- rhombohedral CaBi$_2$MnO$_6$ (R3): r²SCAN+U mean Bader basin volume (Ca) 10.9 Å³, mean Bader basin volume (Bi) 18.8 Å³, mean Bader basin volume (Mn) 6.9 Å³, mean Bader basin volume (O) 13.1 Å³